Calculated properties

When thermal ALD of CuAl on Al/Cu-terminated η2-CuAl(001) (axes b < c < a) from Cu(hfac)(vtms), then Al(CH3)3, then H2 (doses: 10 Pa for 2 s then 100 Pa for 10 s then 100 Pa for 10 s, with 5 s purges, hfac: hexafluoroacetylacetonate, vtms: vinyltrimethylsilane, SiC5H12) is calculated with a mean-field microkinetic model on r2SCAN+rVV10//rev-vdW-DF2 (worse than guessing on published processes) (remark: this model missed its lab check; the precursor already loosens a ligand as it lands; the model has no sink for the precursor's carbon, so any that stays limits growth; saturation is unsure, as dense layers rebuild the surface; the cycles deposit an excess of the co-reactant's metal, with solid Al2O3 favoured; the co-reactant alone keeps depositing its own metal), the net GPC (Al, 400 °C) is 69 atoms/nm² and the net GPC (Cu, 400 °C) is 0.00 atoms/nm².
When LuCu2 [Imma] is calculated with GGA-PBEsol (remark: not checked against measurements), the ρ₀λ product along a (constant mean free path approximation) is 8.45 ×10⁻¹⁶ Ω m², the ρ₀λ product along b (constant mean free path approximation) is 15.0 ×10⁻¹⁶ Ω m², the ρ₀λ product along c (constant mean free path approximation) is 15.3 ×10⁻¹⁶ Ω m² and the product of bulk resistivity and electron mean free path, averaged over current directions, with constant mean free path is 12.0 ×10⁻¹⁶ Ω m².